Relaxed structures from a DFT study of S on Si's site next to Se on Si's site in Si (Fd-3m)

They can include metastable forms, forms that only their symmetry keeps from distorting, and reference structures, such as a clean host or a free molecule. Many lattices were held, and may come from another functional. Learned potentials proposed many of the starting structures, and made any amorphous part.

A supercell with the defect (1 S, 1 Se and 62 Si atoms), relaxed in r2SCAN:
64
Lattice="10.8884 0 0 0 0 10.8885 0 -10.8885 0" pbc="T T T"
Si 6.148 -10.233 0.673
Si 0.788 -10.103 0.712
Si 3.405 -7.483 0.693
Si 8.845 -7.488 0.682
Si 6.077 -4.812 0.706
Si 0.656 -4.74 0.673
Si 3.401 -2.044 0.683
S 8.521 -2.366 1.006
Si 4.778 -8.866 2.03
Si 10.206 -8.852 2.031
Si 2.023 -6.11 2.03
Si 2.038 -0.683 2.032
Si 7.477 -6.141 2.052
Si 10.196 -3.48 2.121
Si 4.748 -3.412 2.052
Si 7.408 -0.694 2.12
Si 3.403 -10.218 3.392
Si 8.854 -10.232 3.38
Si 0.67 -7.486 3.392
Si 6.121 -7.51 3.409
Si 3.378 -4.767 3.409
Si 8.823 -4.811 3.45
Si 0.657 -2.034 3.381
Si 6.077 -2.066 3.45
Si 2.051 -8.837 4.738
Si 7.498 -8.867 4.753
Si 4.765 -6.123 4.761
Si 10.213 -6.133 4.772
Si 2.021 -3.39 4.753
Si 7.476 -3.413 4.779
Si 4.755 -0.676 4.772
Si 10.212 -0.676 4.759
Si 0.692 -10.196 6.104
Si 6.135 -10.221 6.127
Si 3.402 -7.486 6.125
Si 8.835 -7.483 6.123
Si 0.668 -4.753 6.127
Si 6.118 -4.769 6.148
Si 3.405 -2.053 6.123
Si 8.844 -2.044 6.126
Si 10.239 -8.801 7.44
Si 2.087 -0.648 7.439
Si 4.788 -8.839 7.476
Si 2.049 -6.1 7.477
Si 7.496 -6.113 7.505
Si 4.775 -3.392 7.505
Si 10.203 -3.393 7.492
Si 7.495 -0.685 7.491
Si 8.816 -10.103 8.738
Si 0.786 -2.071 8.739
Si 3.421 -10.197 8.835
Si 0.691 -7.467 8.836
Si 6.134 -7.489 8.858
Si 3.399 -4.753 8.858
Si 8.851 -4.741 8.872
Si 6.146 -2.037 8.871
Se 10.376 -0.514 10.038
Si 7.497 -8.853 10.209
Si 2.087 -8.801 10.178
Si 4.755 -6.133 10.202
Si 10.211 -6.12 10.204
Si 7.405 -3.481 10.222
Si 2.035 -3.391 10.21
Si 4.768 -0.676 10.203

A supercell with the defect (1 S, 1 Se and 62 Si atoms), relaxed in HSE06:
64
Lattice="10.8884 0 0 0 0 10.8885 0 -10.8885 0" pbc="T T T"
Si 6.148 -10.233 0.672
Si 0.788 -10.102 0.709
Si 3.405 -7.483 0.693
Si 8.845 -7.488 0.683
Si 6.077 -4.812 0.708
Si 0.655 -4.74 0.673
Si 3.401 -2.044 0.683
S 8.522 -2.365 1.006
Si 4.778 -8.866 2.03
Si 10.206 -8.852 2.031
Si 2.022 -6.11 2.03
Si 2.037 -0.683 2.031
Si 7.476 -6.142 2.052
Si 10.193 -3.48 2.121
Si 4.747 -3.413 2.053
Si 7.407 -0.697 2.12
Si 3.402 -10.219 3.392
Si 8.854 -10.233 3.38
Si 0.67 -7.486 3.392
Si 6.12 -7.511 3.41
Si 3.377 -4.768 3.41
Si 0.656 -2.034 3.381
Si 8.821 -4.811 3.451
Si 6.077 -2.068 3.451
Si 2.052 -8.837 4.737
Si 7.498 -8.868 4.752
Si 4.765 -6.123 4.761
Si 10.213 -6.133 4.772
Si 2.021 -3.39 4.752
Si 7.475 -3.413 4.78
Si 4.756 -0.676 4.772
Si 10.212 -0.676 4.759
Si 0.693 -10.195 6.103
Si 6.135 -10.221 6.128
Si 3.402 -7.486 6.125
Si 8.835 -7.484 6.123
Si 0.667 -4.753 6.128
Si 6.118 -4.77 6.15
Si 3.405 -2.053 6.123
Si 8.844 -2.044 6.126
Si 10.241 -8.8 7.438
Si 2.088 -0.647 7.438
Si 4.789 -8.839 7.476
Si 2.05 -6.099 7.476
Si 7.496 -6.112 7.505
Si 4.775 -3.392 7.506
Si 10.203 -3.392 7.492
Si 7.495 -0.686 7.491
Si 8.819 -10.103 8.737
Si 0.786 -2.068 8.738
Si 3.422 -10.196 8.835
Si 0.692 -7.466 8.835
Si 6.134 -7.489 8.858
Si 3.399 -4.753 8.859
Si 8.851 -4.742 8.873
Si 6.146 -2.037 8.872
Se 10.378 -0.511 10.036
Si 7.498 -8.853 10.21
Si 2.088 -8.8 10.176
Si 4.756 -6.132 10.203
Si 10.212 -6.12 10.204
Si 7.405 -3.481 10.225
Si 2.035 -3.39 10.21
Si 4.768 -0.676 10.203

A supercell with the defect (1 S, 1 Se and 62 Si atoms), relaxed in PBEsol:
64
Lattice="10.8884 0 0 0 0 10.8885 0 -10.8885 0" pbc="T T T"
Si 6.152 -10.232 0.67
Si 0.787 -10.104 0.699
Si 3.4 -7.489 0.697
Si 8.847 -7.485 0.68
Si 6.073 -4.816 0.709
Si 0.657 -4.737 0.67
Si 3.404 -2.042 0.681
S 8.498 -2.39 1.03
Si 4.782 -8.868 2.028
Si 10.209 -8.852 2.027
Si 2.021 -6.107 2.028
Si 2.038 -0.681 2.028
Si 7.478 -6.141 2.052
Si 10.196 -3.485 2.125
Si 4.748 -3.412 2.052
Si 7.402 -0.695 2.125
Si 3.404 -10.219 3.39
Si 8.857 -10.231 3.376
Si 0.67 -7.484 3.39
Si 6.122 -7.512 3.409
Si 3.377 -4.766 3.409
Si 0.658 -2.031 3.377
Si 8.822 -4.815 3.455
Si 6.072 -2.068 3.456
Si 7.5 -8.87 4.749
Si 2.055 -8.834 4.731
Si 2.019 -3.388 4.749
Si 4.767 -6.121 4.759
Si 10.212 -6.138 4.777
Si 7.476 -3.413 4.78
Si 4.75 -0.676 4.777
Si 10.214 -0.674 4.757
Si 0.696 -10.192 6.097
Si 6.137 -10.221 6.126
Si 3.404 -7.485 6.122
Si 8.829 -7.488 6.128
Si 0.667 -4.75 6.127
Si 3.4 -2.057 6.129
Si 8.845 -2.043 6.124
Si 6.118 -4.769 6.15
Si 10.249 -8.801 7.438
Si 2.087 -0.638 7.438
Si 4.794 -8.835 7.472
Si 2.054 -6.094 7.472
Si 7.496 -6.11 7.508
Si 4.778 -3.391 7.507
Si 10.205 -3.389 7.492
Si 7.498 -0.684 7.491
Si 8.828 -10.105 8.74
Si 0.783 -2.058 8.742
Si 3.427 -10.192 8.83
Si 0.696 -7.461 8.83
Si 6.136 -7.488 8.86
Si 3.4 -4.752 8.859
Si 8.853 -4.738 8.871
Si 6.149 -2.035 8.87
Se 10.345 -0.544 10.072
Si 7.501 -8.853 10.207
Si 2.088 -8.8 10.166
Si 4.751 -6.137 10.204
Si 10.214 -6.118 10.2
Si 7.401 -3.486 10.223
Si 2.035 -3.387 10.207
Si 4.769 -0.674 10.2

A supercell with the defect (1 S, 1 Se and 62 Si atoms), relaxed in RPBE:
64
Lattice="10.8884 0 0 0 0 10.8885 0 -10.8885 0" pbc="T T T"
Si 6.15 -10.231 0.671
Si 0.788 -10.102 0.708
Si 3.402 -7.487 0.696
Si 8.846 -7.485 0.681
Si 6.072 -4.816 0.708
Si 0.658 -4.739 0.671
Si 3.403 -2.043 0.681
S 8.509 -2.379 1.019
Si 4.78 -8.867 2.028
Si 10.206 -8.85 2.03
Si 2.022 -6.108 2.029
Si 2.039 -0.682 2.031
Si 7.477 -6.142 2.052
Si 10.2 -3.486 2.126
Si 4.747 -3.412 2.053
Si 7.402 -0.691 2.124
Si 3.404 -10.218 3.39
Si 8.855 -10.23 3.378
Si 0.67 -7.484 3.39
Si 6.121 -7.511 3.409
Si 3.377 -4.766 3.41
Si 0.659 -2.033 3.379
Si 8.822 -4.815 3.455
Si 6.073 -2.067 3.455
Si 2.054 -8.834 4.732
Si 7.498 -8.869 4.751
Si 4.766 -6.122 4.76
Si 10.213 -6.137 4.776
Si 2.02 -3.389 4.752
Si 7.476 -3.413 4.78
Si 4.751 -0.676 4.776
Si 10.213 -0.675 4.757
Si 0.695 -10.193 6.098
Si 6.136 -10.221 6.127
Si 3.404 -7.485 6.123
Si 8.831 -7.487 6.126
Si 0.668 -4.752 6.127
Si 6.118 -4.769 6.149
Si 3.402 -2.056 6.127
Si 8.846 -2.043 6.124
Si 10.247 -8.801 7.438
Si 2.088 -0.64 7.437
Si 4.792 -8.836 7.473
Si 2.052 -6.097 7.474
Si 7.496 -6.111 7.506
Si 4.777 -3.391 7.506
Si 10.204 -3.391 7.491
Si 7.497 -0.684 7.491
Si 8.823 -10.102 8.738
Si 0.786 -2.064 8.739
Si 3.426 -10.193 8.832
Si 0.694 -7.463 8.833
Si 6.135 -7.487 8.858
Si 3.4 -4.752 8.858
Si 8.852 -4.74 8.87
Si 6.148 -2.036 8.87
Se 10.351 -0.539 10.066
Si 7.498 -8.852 10.207
Si 2.088 -8.8 10.171
Si 4.751 -6.136 10.203
Si 10.213 -6.119 10.202
Si 7.4 -3.487 10.22
Si 2.036 -3.389 10.208
Si 4.769 -0.675 10.201
